Simulation summary

CH2C adsorbed on the Ru (10-11) facet; rev-vdW-DF2; net Bader charge of the adsorbate -0.61 e; ΔΦ_ads at an area of 0.93 nm² per adsorbate -0.26 eV; highest adsorbate normal-mode frequency (harmonic approximation) 3034 1/cm
decomposition of surface-bound SiH3Br to surface-bound SiH2Br and hydrogen adatom on Mo(110); harmonic transition-state theory on optB88-vdW//rev-vdW-DF2 (remark: the same calculation in rev-vdW-DF2 missed its lab check on barriers; it probably has a faster way to split; no saddle was found on the path); lg(k_fwd/s⁻¹) at 200 °C 13.0; lg(k_fwd/s⁻¹) at 300 °C 13.1; lg(k_fwd/s⁻¹) at 400 °C 13.1; log10 of the reverse rate constant in s⁻¹ at 300 °C, per site at unit coverages 9.5; log10 of the reaction probability per gas-surface collision at 300 °C 0.0
GaN, Cu substituting for Ga, charge +1, spin 3/2, about C3v symmetry, nucleus: N with 1 Cu at 1.96 Å and 3 Ga at 1.97 to 1.98 Å, 1.96 Å from the atom with the most spin, mean of 3 alike; HSE06; isotropic hyperfine parameter A_iso of ¹⁴N 9.31 MHz; ¹⁴N anisotropic hyperfine constant b (A∥ = a + 2b) 5.58 MHz; ¹⁴N NQCC 2.02 MHz; electric field gradient asymmetry parameter 0.00; Voronoi spin population of the atom 0.431 electrons; integrated s spin density inside the atomic PAW sphere 0.015 electrons
amorphous InGaZnO4, nearest metal to an H on metal at an O vacancy holding one H (charge +1); HSE06 ΔSCF on r2SCAN geometries (remark: not checked against measurements; a learned potential made the glass; some sites aren't minima in HSE06; some sites include a lasting rearrangement of the glass); dispersion (1 s.d.) of indium 3d core-level shifts among the 9 such sites occupied by indium 0.28 eV; dispersion (1 s.d.) of zinc 2p core-level shifts among the 17 such sites occupied by zinc 0.37 eV
the gas-phase ion-pair formation e⁻ + CHCl=CHCl → CHClCH⁺ (rearranged) + Cl⁻ + e⁻, parent molecule: (Z)-1,2-dichloroethylene; r2SCAN-D4//ωB97X-D3(BJ) (remark: not checked against measurements); 0 K thermochemical limit for the reaction 8.35 eV
hydroxylated α-Al2O3(0001), with 15.3 bridging OH per nm², Al atom (in CH3AlCl; bonded to C and Cl, and to 3 O of the surface) of the adsorbed product of the step O-H* + AlMe2Cl → O-AlMeCl* + CH4, coverage 0.73 per nm²; HSE06 ΔSCF on r2SCAN+rVV10 geometries (remark: not checked against measurements; the product may have lower forms); chemical shift of the aluminum 2p3/2 binding energy relative to aluminum bound to 2 C and Cl in vapour-phase dimethylaluminium chloride -2.70 eV
reaction W(CO)3(NH3)(g) + e⁻ → W(CO)2(NH3)(g) + CO⁺(g) + 2e⁻; PBE0-D3(BJ)//ωB97X-D3(BJ) (remark: not checked against measurements); 0 K thermochemical limit for the reaction 17.08 eV
wurtzite AlN with Be on 25% of the cation sites and Sn on 25% of the cation sites, stress-free, one quasi-random Al24Be12Sn12N48 cell; r2SCAN+rVV10; mean Born effective charge of nitrogen at right angles to the c axis -2.55 e; mean BEC of N along c -2.74 e
polar o-phase (Pca21) HfO2 (111) film with 2 layers of metal ions and vacuum on both sides, polar axis [001], positive face: F⁻ added, negative face: O → F, 1 each per 45 Å²; PBEsol on r2SCAN+rVV10 geometries (remark: not checked against measurements); surface energy (mean of both faces, relative to the crystal and free HF and H2O at 0 K) 0.82 J m-2; total energy referenced to the monoclinic (P21/c) bulk crystal and isolated HF and H2O at T = 0 K 635.9 meV per cation; energy of the parent bulk crystal relative to the bulk monoclinic (P21/c) phase 60.0 meV per cation; energy change relative to the clean slab per surface charge pair added, with HF uptake and H2O release (negative if favourable) -2.591 eV; ΔE_vac (P+ surface minus P− surface) 0.58 eV
gaseous GeCl3(NSi2H6), name: trichloro(disilylamino)germane; B2GP-PLYP-D3(BJ)//ωB97X-D3(BJ) (remark: not checked against measurements); vertical ionisation energy (VIE) 10.16 eV; adiabatic ionization energy 9.49 eV; vertical electron affinity (VEA) 0.15 eV; adiabatic electron affinity EA_ad 1.60 eV; vertical photodetachment energy of the anion 3.48 eV
gas-phase reaction Si5H12 → Si(SiH3)3 + SiH3; a collision-limit estimate on ωB97M(2)//PBE0-D3(BJ) (remark: not checked against measurements); maximum possible log10 k∞ at 200 °C, k∞ in s⁻¹ -14.9; maximum possible log10 k∞ at 300 °C, k∞ in s⁻¹ -9.0; maximum possible log10 k∞ at 400 °C, k∞ in s⁻¹ -4.8
N-covered NiSi(111) surface with Ni/Si termination (atomic N adlayer), slab cell with a surface area of 1.16 nm²; r2SCAN+rVV10//rev-vdW-DF2 (remark: not checked against measurements); ΔEf per adsorbate at 0.9 nm^-2 vs. N2(g), mean -0.84 eV; ΔEf per adsorbate at 3.5 nm^-2 vs. N2(g), mean -0.83 eV